{"compound": "MeCpH adsorbed on α-cristobalite SiO2(101) with 4.9 single silanols per nm²", "system": "adsorbed without dissociation, 0.61/nm²", "method": "r²SCAN+rVV10", "net Bader charge of the adsorbate [e]": 0.06, "vacuum-level change caused by the adsorbate [eV]": -0.23}
{"compound": "antipolar orthorhombic (Pbca) ZrO2 with Cd on 3.12% of the cation sites and compensating vacancies on 1.56% of the O sites", "system": "stress-free, one quasi-random Zr31CdO63 cell", "method": "HSE06 on r²SCAN+rVV10 geometries", "remark": "not checked against measurements", "HOMO offset relative to the polar orthorhombic Pca2_1 phase, with levels aligned at the anions [eV]": -0.11, "E_CBM − E_CBM(polar Pca21 phase), aligned at the anions [eV]": 0.02}
{"compound": "O penetration into Rh(111)", "system": "adsorbed oxygen at 10.6 atoms per nm² (6 per cell), only the most loosely bound atom leaving the adlayer, from its most favorable surface site to its most favorable site at most 2.15 Å below the surface", "method": "rev-vdW-DF2", "remark": "not checked against measurements; the saddle leads to a state with a displaced host atom", "overall energy barrier without zero-point correction [eV]": 2.17, "zero-point energy correction to the barrier [eV]": -0.03, "preexponential factor A at 300 °C [s⁻¹]": 8e+12}
{"compound": "C", "space_group": "Fd-3m", "system": "vacancy of C, net spin 2 μB at charge 0 and 3 μB at charge -1, in a metastable form at charge 0", "method": "DD-r²SCAN", "configuration coordinate displacement ΔQ for the 0/-1 transition [amu^½ Å]": 0.39, "maximum displacement of any atom between the q = 0 and q = -1 geometries [angstrom]": 0.05}